Calculated properties

| crystal | space group | method | result |
|---|---|---|---|
| tetragonal In2SnBi | #123 | r2SCAN+rVV10 | mean Bader charge (In) 0.16 e; mean Bader charge (Sn) -0.08 e; mean Bader charge (Bi) -0.24 e |
| tetragonal Ba10As4O3 | #139 | r2SCAN+rVV10 | mean Bader charge (Ba) 1.22 e; mean Bader charge (As) -1.94 e; mean Bader charge (O) -1.49 e |
| Heusler Rh2MnGe | Fm-3m | r2SCAN | mean Bader charge (Rh) -0.60 e; mean Bader charge (Mn) 0.88 e; mean Bader charge (Ge) 0.32 e |
| hexagonal RbKNaBi | #186 | r2SCAN+rVV10 | mean Bader charge (Rb) 0.66 e; mean Bader charge (K) 0.71 e; mean Bader charge (Na) 0.74 e; mean Bader charge (Bi) -2.11 e |
| orthorhombic CsEr2Ag3Te5 | #63 | r2SCAN+rVV10 | mean Bader charge (Cs) 0.77 e; mean Bader charge (Ag) 0.12 e; mean Bader charge (Er) 1.79 e; mean Bader charge (Te) -0.95 e |
| orthorhombic La2SnO2S3 | #62 | r2SCAN | mean Bader charge (La) 2.09 e; mean Bader charge (Sn) 1.60 e; mean Bader charge (O) -1.34 e; mean Bader charge (S) -1.03 e |
| orthorhombic Y2PdGe3 | #25 | r2SCAN | mean Bader charge (Y) 1.73 e; mean Bader charge (Pd) -1.09 e; mean Bader charge (Ge) -0.79 e |
| cubic HgZrF6 | #225 | r2SCAN | mean Bader charge (Hg) 1.46 e; mean Bader charge (Zr) 2.90 e; mean Bader charge (F) -0.73 e |
| trigonal BaYPuO6 | #163 | r2SCAN+U | mean Bader charge (Ba) 1.69 e; mean Bader charge (Y) 2.23 e; mean Bader charge (Pu) 2.74 e; mean Bader charge (O) -1.11 e |
| Er3CrS6 | Pnnm | r2SCAN | mean Bader charge (Er) 1.96 e; mean Bader charge (Cr) 1.42 e; mean Bader charge (S) -1.22 e |
| rhombohedral AgRhO3 | #148 | r2SCAN | mean Bader charge (Ag) 0.91 e; mean Bader charge (Rh) 1.70 e; mean Bader charge (O) -0.87 e |
| cubic YIrPdIn | #216 | r2SCAN | mean Bader charge (Y) 1.71 e; mean Bader charge (Ir) -1.48 e; mean Bader charge (Pd) -0.73 e; mean Bader charge (In) 0.50 e |
| triclinic Cs2(C6HO4Cl2)2(C6H2O4Cl2)·6H2O | #2 | r2SCAN+rVV10 | mean Bader charge (Cs) 0.91 e; mean Bader charge (H) 0.65 e; mean Bader charge (C) 0.62 e; mean Bader charge (O) -1.22 e; mean Bader charge (Cl) -0.21 e |
| P2TeSe6 | R3 | r2SCAN+rVV10 | mean Bader charge (P) 0.43 e; mean Bader charge (Te) 0.90 e; mean Bader charge (Se) -0.29 e |
| C14H20N2O10 | P-1 | r2SCAN+rVV10 | mean Bader charge (C) 0.64 e; mean Bader charge (H) 0.31 e; mean Bader charge (O) -1.25 e; mean Bader charge (N) -1.27 e |
| cubic TiPdAuAl | #216 | r2SCAN | mean Bader charge (Ti) 1.53 e; mean Bader charge (Pd) -1.30 e; mean Bader charge (Au) -1.80 e; mean Bader charge (Al) 1.57 e |